First-principles data

With PBEsol, we obtain for ordered GaAl0.5In0.5O3 (space group No. 146) a ΔH_mix relative to GaAlO3 (R32) and GaInO3 (R32) of 3.745 meV per atom and a reciprocal of the direction-averaged inverse hole effective mass of 1.583 m_e.